Simulation summary

1. RuPdAs in F-43m, neutral vacancy on the Pd sublattice, relative to the pure elements, supercell of 48 atoms: r²SCAN+D3(BJ)-ATM formation energy E_f 1.12 eV
2. LaPd2Sn2 in C2/m, (110) surface, 13.0 Å thick film: rev-vdW-DF2 DOS within ~0.2 eV of E_F 0.528 states/eV per atom
3. chalcopyrite CdSnAs2: optB88-vdW calculated energy gap between occupied and unoccupied states 0.016 eV
4. LiCrP2O7 in P2_1: hybrid DFT (HSE06) calculated largest gap near E_F 4.656 eV, calculated energy gap between occupied and unoccupied states 4.656 eV, largest single-site spin moment (m_max) 2.861 μB
5. ZrTaW2C4 in P2_1/m, (010) surface, 7.8 Å thick film: HSE12s (remark: doubtful: it includes the strain energy of another functional's geometry) surface energy 3.29 J/m^2
6. VPtS4 in C2/m, 2D slab, 2-layer-thick film: DFT (LDA) DOS within ~0.2 eV of E_F 0.436 states/eV per atom, spin polarization near E_F 12.55 %, largest single-site spin moment (m_max) 0.714 μB
7. NiF3, (11-20) surface slab, ~10 Å thick: hybrid DFT (HSE06) valence band maximum below the vacuum level 10.19 eV
8. NiAuIn2 in P-3m1, (11-20) surface, 6.2 Å thick film: DFT (r2SCAN) mean nearest-neighbor separation 2.587 Å, film thickness measured between the outermost atomic centers 4.104 Å, shortest interatomic distance 2.575 Å
9. Cd2HgSSe2 in Cmc2_1, (100) surface, 12.8 Å thick film: MS1 electron affinity (EA) 4.42 eV
10. Ca2CoC2N2 in Ibam: optB86b-vdW DOS within ~0.4 eV of E_F 0.296 states/eV per atom
11. Pd2Au2Cu in C2/m: DFT (PBEsol) ΔE_f -0.09 eV per atom
12. Sr3NbFe2O9 in P-3m1, neutral native O interstitial, 45 atoms/cell: hybrid DFT (HSE06) DOS within ~0.4 eV of E_F 0.080 states/eV per atom, spin polarization near E_F 100 %, net spin magnetic moment per cell 27 μB, largest single-site spin moment (m_max) 3.976 μB
13. ordered HfS0.2Se1.8 in Cm: rev-vdW-DF2 hole effective mass (harmonic mean over directions) 0.297 mₑ
14. PtNi5Al6 in Pmmm, neutral vacancy on the Ni sublattice (site 1 of 3), relative to the pure elements, supercell of 24 atoms: DFT (LDA) (remark: doubtful: it includes the strain energy of another functional's geometry) formation energy E_f 1.31 eV
15. AuCuIn, (001) film, about 14 Å thick (on the ordered crystal's own axes), with Sn for the outermost In: PBEsol+D3(BJ) (remark: doubtful) DOS within ~0.2 eV of E_F 0.380 states/eV per atom
16. OsO2Cl2 in I4/mmm, 2D slab, 3-layer-thick film: PBEsol+SOC (remark: doubtful) DOS within ~0.2 eV of E_F 0.864 states/eV per atom, largest single-site spin moment (m_max) 0.056 μB
17. Cd5ZnS6 in Pm, Li replacing Cd (site 1 of 5), substituted fraction x = 1/20: DFT (r2SCAN) calculated largest gap near E_F 1.758 eV, calculated energy gap between occupied and unoccupied states 0.000 eV
18. Ta3Al2 in P4/mbm, (100) surface, 13.8 Å thick film: DFT (LDA) (remark: doubtful: it includes the strain energy of another functional's geometry) surface energy 2.93 J/m^2
19. ordered Cd0.8Hg0.2Te in Cm, (010) surface, 6.9 Å thick film: WC electron affinity (EA) 3.72 eV
20. TaNiGa in P31m: HISS DOS within ~0.4 eV of E_F 0.278 states/eV per atom
21. LaRhAl2 in Cmcm, (110) surface, 11.8 Å thick film: DFT (r2SCAN) mean nearest-neighbor separation 2.588 Å, film thickness measured between the outermost atomic centers 10.22 Å, shortest interatomic distance 2.497 Å
22. BaPd2Ag4 in I4/mmm, (100) surface, 7.0 Å thick film: hybrid DFT (HSE06) (remark: doubtful: it includes the strain energy of another functional's geometry) surface energy 0.66 J/m^2
23. Ge3Sn2SiN8 in Pm, Sb substituting for Sn (site 1 of 2), 1 in 4: DFT (r2SCAN) unit-cell edge length a 8.067 Å, b lattice parameter 3.159 Å, unit cell dimension c 8.018 Å, mean distance between the dopant and its 4 nearest neighbours 2.059 Å, volume change per atom -0.917 %
24. BaAg2Bi2 in P4/nmm, (100) surface, 4.9 Å film: DFT (r2SCAN) electron work function 3.39 eV